DFT results

When the etch step (*N)2SiF2 + HCl(g) → (*N)SiClF2 + *NH (HCl breaking the Si-N back bond; once the site has reacted with 1 HF) on β-Si3N4(10-10) slab capped with 4.5 NH2/nm² and 4.5 NH/nm² (simulation cell of 1.32 nm²) is calculated with transition-state theory on RPBE//r2SCAN+rVV10 (remark: r2SCAN+rVV10 missed its lab check on barriers; a higher saddle may lie on the way; a proton is already shared or passed in the adsorbed state; the saddle covers only a later part of the step), the log10 of the rate constant of crossing the barrier in s⁻¹ (from the adsorbed state, 25 °C) is -23.7, the log10 of the rate constant of crossing the barrier in s⁻¹ (from the adsorbed state, 250 °C) is -8.3 and the log10 of the rate constant of crossing the barrier in s⁻¹ (from the adsorbed state, 600 °C) is 0.0.